With GGA-PBEsol, we obtain for the band of the bend of OH bonded to Ga and In (the 3rd highest in wavenumber of 3 such; 2 modes per cell) on a-InGaZnO4 with 6.9 surface OH sites per nm² (1.2 nm² surface cell) (remark: not checked against measurements; one small patch, and a learned potential made the glass; rough, from few k-points) an in-plane infrared intensity Ix + Iy per cell of 250 km/mol. Calculations on the band of the bend of OH bonded to Si (mixed with the rock of CH3 bonded to N; one mode per cell) at the reacting site after the step O-H* + Hf(NEtMe)4 → O-Hf(NEtMe)3* + HNEtMe on Si(100)-2×1 saturated with one OH and one H per dimer (OH groups aligned on one side of the row) (1.2 nm² surface cell) with GGA-PBEsol (remark: not checked against measurements; the product may have lower forms) yield an infrared intensity I⊥ (per cell, field perpendicular to the surface plane) of 21 km/mol. Calculations on the band of the O-H stretch of weakly hydrogen-bonded OH bonded to Hf and Si (one mode per cell) at the reacting site after the step O-HfCl3* + H2S → O-HfCl2(SH)* + HCl (earlier: HfCl4 binds at O-H and loses Cl as HCl) on α-cristobalite SiO2(101) with 4.9 single silanols per nm² (1.6 nm² cell) with GGA-PBEsol (remark: not checked against measurements; the product may have lower forms; rough, from few k-points) yield an in-plane infrared intensity Ix + Iy per cell of 620 km/mol. With GGA-PBEsol, we obtain for the band of the symmetric C-H stretch of CH3 bonded to C (mixed with the symmetric C-H stretch of CH2 bonded to two C; one mode per cell) at the reacting site after the step N-H* + Si(nPr)Cl3 → N-Si(nPr)Cl2* + HCl on β-Si3N4(0001) (NH2: 6.0 nm⁻², NH: 6.0 nm⁻²) (1.5 nm² surface cell) (remark: not checked against measurements; the product may have lower forms; rough, from few k-points) an in-plane infrared intensity Ix + Iy per cell of 29 km/mol. Calculations on the band of the antisymmetric Mo-O stretch of O bonded to Mo (mixed with the bend of OH bonded to Ge; one mode per cell) at the reacting site after the step O-H* + MoO2Cl2 → O-MoO2Cl* + HCl on Ge(100)-2×1 saturated with one OH and one H per dimer (OH groups aligned on one side of the row) (1.3 nm² surface cell) with rev-vdW-DF2 (remark: not checked against measurements; the product may have lower forms) yield an infrared intensity I⊥ (per cell, field perpendicular to the surface plane) of 95 km/mol. With GGA-PBEsol, we obtain for the band of the Hf-O stretch of OH bonded to two Hf (mixed with the skeletal bend at Hf bonded to three Cl and three O; one mode per cell) at the reacting site after the step O-H* + HfCl4 → O-HfCl3* + HCl on hydroxylated monoclinic HfO2(-111) with terminal and bridging OH densities of 2.3 and 2.3 nm⁻² respectively (1.3 nm² surface cell) (remark: not checked against measurements; the product may have lower forms; less sure, as it couples to atoms that were held; rough, from few k-points) an in-plane infrared intensity Ix + Iy per cell of 97 km/mol. With rev-vdW-DF2, we obtain for the band of the Al-O stretch of OH bonded to two Al (mixed with the bend of OH bonded to two Al; motion of the slab's own bonds; 5 modes per cell) at the reacting site before the step O-H* + O-HfCl3* → (O)2HfCl2* + HCl (earlier: HfCl4 binds at O-H and loses Cl as HCl) on hydroxylated α-Al2O3(0001), with 15.3 bridging OH per nm² (1.4 nm² cell) (remark: not checked against measurements; less sure, as it couples to atoms that were held) an infrared intensity I⊥ (per cell, field perpendicular to the surface plane) of 19 km/mol. Calculations on the band of the bend of OH bonded to three Mg and Mo (the higher in wavenumber of 2 such; one mode per cell) at the reacting site after the step O-H* + MoO2Cl2 → O-MoO2Cl* + HCl on hydroxylated MgO(111), with 13.1 bridging OH per nm² (0.9 nm² surface cell) with r²SCAN+rVV10 (remark: not checked against measurements; the product may have lower forms) yield an infrared intensity I⊥ (per cell, field perpendicular to the surface plane) of 110 km/mol. With r²SCAN+rVV10, we obtain for the band of the scissor of NH2 bonded to Al and Hf (one mode per cell) at the reacting site after the step N-H* + Hf(NMe2)4 → N-Hf(NMe2)3* + HNMe2 on (10-10) face of AlN whose topmost Al atoms each carry one NH2 and whose topmost N atoms each carry one H (0.9 nm² surface cell) (remark: not checked against measurements; noisy force constants; the product may have lower forms) an infrared intensity I⊥ (per cell, field perpendicular to the surface plane) of 2.1 km/mol. With GGA-PBEsol, we obtain for the band of the scissor of OH2 bonded to Zr (3 modes per cell) on hydroxylated (-111) surface of monoclinic ZrO2 with 2.3 terminal OH/nm², 2.3 bridging OH/nm² and 2.3 H2O/nm² (1.3 nm² surface cell) (remark: not checked against measurements) an infrared intensity I⊥ (per cell, field perpendicular to the surface plane) of 10 km/mol. With GGA-PBEsol, we obtain for the band of the rock of SH2 bonded to Zn (mixed with the bend of SH bonded to Zn; the lower in wavenumber of 2 such; 3 modes per cell) on zinc-blende ZnS(110) with 1 ML of H2S (one per surface Zn), one-third dissociated into SH and H (1.2 nm² surface cell) (remark: not checked against measurements; rough, from few k-points) an in-plane infrared intensity Ix + Iy per cell of 43 km/mol.